Calculated properties

monoclinic HfO2, nitrogen interstitial defect (N_i), total spin moment of 0 μB in the -1 charge state and 1 μB in the -2 charge state
functional: DFT (r2SCAN)
remark: one charge is never the lowest (negative U); the host also self-traps holes; such energies were too low in their lab check
vertical photoluminescence energy for hole capture at charge -2: 0.85 eV